DFT results

crystal	symmetry	functional	mean atomic volume [A^3/atom]
AlZn₂Au	I-4m2	PET-OMat-S (machine-learned potential)	16
PtPdTe₂	Pmmm	DFT (PBEsol)	26